| Formula | Case | Method | Remark | Isotropic ¹¹⁵In hyperfine coupling [MHz] | Principal ¹¹⁵In hyperfine value (smallest in size) [MHz] | Principal ¹¹⁵In hyperfine value (middle in size) [MHz] | Principal ¹¹⁵In hyperfine value (largest in size) [MHz] |
|---|---|---|---|---|---|---|---|
| amorphous InGaZnO4 | In atom (neighbours O at 2.04, 2.14, 2.19 and 2.19 Å; nearest metal Zn at 3.13 Å; 1.96 Å from the defect) with the most spin in its sphere at an O vacancy (charge +1; the missing O was bonded to 3 In and 1 Zn; nearest metals Zn at 1.8 Å, In at 2.0 Å, In at 2.3 Å, In at 2.5 Å and Ga at 3.6 Å) | r2SCAN meta-GGA | not checked against measurements; a learned potential made the glass; this method's Ga and In couplings were 30 to 70% too small in two measured radicals; the isotropic part lacks core polarization; this form is never the stable one in HSE06 | 1057 | 1010 | 1015 | 1146 |